When Sc2S3 (space group #167) is calculated with PET-OMAD-S (machine-learned potential) (remark: without LO-TO splitting), the highest phonon wavenumber at q = 0 (without LO–TO splitting) is 344 cm^-1.

When Cs2Ga2Br3Cl3 (space group #1) is calculated with HSE06, the theoretical energy band gap is 4.5 eV.

We ran PBEsol on HfZrCS (space group #160) and found that its formation energy per atom is -1.5 eV per atom.

When KZrF5 (space group #71) ((001) in-plane biaxial strain of -1.5%) is calculated with PBEsol, the εs is 8.

When 2-MnP4 (space group P-1) (+2% biaxial strain in the (010) plane, other dimensions held) is calculated with HSE06, the theoretical energy band gap is 1.6 eV. As measured, unstrained MnP4 (monoclinic 8-layer (8L), C2/c) has a band gap of 0.28 eV (single crystal, thermal gap, twice the resistivity activation energy, resistivity vs temperature).

When Al6Si5 (space group #167) (-2.4% (0001) biaxial strain, out-of-plane dimension fixed) is calculated with HSE06, the theoretical smallest direct gap is 1.376 eV, the strain energy Es is 14.05 meV per atom and the mean biaxial stress (tension positive) is -5.120 GPa.

When CdZnS2 (space group #115) (at a pressure of 0.5 GPa) is calculated with PBEsol on HSE06 bands + spin-orbit coupling, the isotropic average of the electron mobility at T = 300 K is 416.2 cm2/V·s, the electron mobility perpendicular to the c axis at 300 K is 416.3 cm2/V·s, the 300 K electron mobility along the crystallographic c-axis is 416.1 cm2/V·s, the Tr(μh)/3 at T = 300 K is 44.60 cm2/V·s, the hole mobility in the ab plane at 300 K is 45.75 cm2/V·s and the μh along c at 300 K is 42.31 cm2/V·s.

We ran PBEsol on TiMnPb (space group P63/mmc) (remark: doubtful) and found that its elastic constant C44 is 39.18 GPa and its maximum site-projected spin moment is 2.993 Bohr magnetons.

When HfZrTa2Si2 (space group Cm) is calculated with r2SCAN, the λ is 0.369 and the electron mean free path at 300 K is 5.530 nm.

When CdSiF6 (space group #148) ((10-10) in-plane biaxial strain of -1%) is calculated with SevenNet-0 (machine-learned potential), the min. optical phonon freq. at Γ (imag. as negative) is 97.86 cm^-1.

When CuAuBi3 (space group #11) is calculated with PBEsol, the theoretical energy band gap is 0.0 eV.

We ran MS-B86bl on PdAuNiIn (space group #47) and found that its density of states within about 0.2 eV of the Fermi energy is 0.305 states/eV per atom and its Fermi-surface average of vF is 3.731 10⁵ m/s.